Calculated properties

formula  space group  system  method  remark  surface formation energy [J m⁻²]
hexagonal Mg₂Rh  P-62m, No. 189  (10-10)-oriented surface, 12.9 Å film  PBEsol  -  1.25
monoclinic YAu₄  C2/m, No. 12  (1 1 0)-oriented surface, 10.6 Å film  r2SCAN  -  1.24
PtAuSn4  P4/mmm  (101) surface, 15.2 Å film  r2SCAN  -  0.45
orthorhombic TiNb₂Ge₆  C222, No. 21  (0 0 1)-oriented surface, 20.3 Å film  HSE06  doubtful: it includes the strain energy of another functional's geometry  2.13
monoclinic FeTi₂Si₂  C2/m, No. 12  (0 1 0)-oriented surface, 5.6 Å film  PBEsol  -  2.77
rhombohedral Y₂SiSe  R-3m, No. 166  (11-20)-oriented surface, 10.1 Å film  r2SCAN  -  1.38
monoclinic CoCu₂Al₄  C2/m, No. 12  (0 0 1)-oriented surface, 8.0 Å film  HISS  doubtful: it includes the strain energy of another functional's geometry  1.04
cubic Ni₂Si  Fm-3m, No. 225  (1 1 1)-oriented surface, 9.1 Å film  MACE-MPA-0 (machine-learned potential)  -  1.43
orthorhombic SrMgAgAl₂  Imm2, No. 44  (0 1 0)-oriented surface, 9.0 Å film  HSE06  doubtful: it includes the strain energy of another functional's geometry  0.87
monoclinic Y₂Ni₂Cu₃  C2/m, No. 12  (1 0 0)-oriented surface, 4.4 Å film  SevenNet-l3i5 (machine-learned potential)  -  0.95
trigonal MgAgCl₃  P-31m, No. 162  (10-10)-oriented surface, 22.7 Å film  PET-OMat-S (machine-learned potential)  -  0.17
tetragonal Zr₅AgIn₄  P4/mmm, No. 123  (1 1 0)-oriented surface, 8.8 Å film  r²SCAN+rVV10  -  1.62
tetragonal Ca₄Zn₃In  I4/mmm, No. 139  (1 0 0)-oriented surface, 13.0 Å film  LDA  doubtful: it includes the strain energy of another functional's geometry  0.98
trigonal ordered Cd₀.₅Hg₀.₅Te  P3m1, No. 156  (11-20)-oriented surface, 4.6 Å film  PET-OMat-S (machine-learned potential)  -  0.10
trigonal SrAl₂Ge₂O₈  P-3, No. 147  (10-11)-oriented surface, 11.9 Å film  LDA  doubtful: it includes the strain energy of another functional's geometry  1.23
tetragonal IrCuO₄  I4₁md, No. 109  (1 1 0)-oriented surface, 6.6 Å film  PBEsol  -  1.41
monoclinic Ba₂OHI  C2/m, No. 12  (1 0 0)-oriented surface, 12.2 Å film  r2SCAN  -  0.34
alpha-NaVO3  C2/c  (110) surface, 13.8 Å film  WC  doubtful: it includes the strain energy of another functional's geometry  0.31
orthorhombic YB₂C  Pbam, No. 55  (0 1 0)-oriented surface, 10.2 Å film  MS-PBEl  doubtful: it includes the strain energy of another functional's geometry  2.60
monoclinic Ti₄C₂O  C2/m, No. 12  (0 0 1)-oriented surface, 13.9 Å film  optB88-vdW  doubtful: it includes the strain energy of another functional's geometry  2.42
rhombohedral Ti₃In₂  R-3m, No. 166  (10-11)-oriented surface, 3.9 Å film  MACE-MPA-0 (machine-learned potential)  -  1.24
tetragonal Ti₂WAl  P4/mmm, No. 123  (1 1 0)-oriented surface, 9.1 Å film  PBEsol  -  2.43
Zr5AlPb2  I4/mcm  (101) surface, 7.4 Å film  MACE-MPA-0 (machine-learned potential)  -  1.37
tetragonal RhNbO₄  I4₁md, No. 109  (1 0 0)-oriented surface, 10.1 Å film  WC  doubtful: it includes the strain energy of another functional's geometry  1.18
tetragonal MoCo₃Al₂  P4/mmm, No. 123  (1 0 1)-oriented surface, 13.1 Å film  BLYP  doubtful: it includes the strain energy of another functional's geometry  2.19
tetragonal AgCuSb  I4/mmm, No. 139  (1 0 0)-oriented surface, 8.3 Å film  MACE-MPA-0 (machine-learned potential)  -  0.62
monoclinic Pd₆ZnIn₅  C2/m, No. 12  (0 1 0)-oriented surface, 20.5 Å film  HISS  doubtful: it includes the strain energy of another functional's geometry  0.98
orthorhombic ordered Ga₀.₆Al₀.₄P  Imm2, No. 44  (1 0 0)-oriented surface, 5.8 Å film  HISS  doubtful: it includes the strain energy of another functional's geometry  1.08
Ca3Ag2Zn  P4/mmm  (110) surface, 5.1 Å film  MACE-MPA-0 (machine-learned potential)  -  0.52
orthorhombic Sr₂HgAsSb  Cmc2₁, No. 36  (0 1 0)-oriented surface, 16.7 Å film  BLYP+D3  doubtful: it includes the strain energy of another functional's geometry  0.96
rhombohedral MoGeO₂  R-3m, No. 166  (11-20)-oriented surface, 8.4 Å film  r²SCAN+rVV10  -  1.33
rhombohedral ordered SrMg₀.₅Zn₀.₅  R3m, No. 160  (11-20)-oriented surface, 9.5 Å film  PBEsol  -  0.55